Q: What does PET-OMAD-S (machine-learned potential) give for HfTe4 (P4/mcc)?
A: The energy of formation is -0.55 eV per atom.

Task: estimate the r²SCAN+D3(BJ)-ATM result for ordered Ga0.5Al0.5P0.375As0.625 (Cm).
Answer: energy of formation -0.56 eV per atom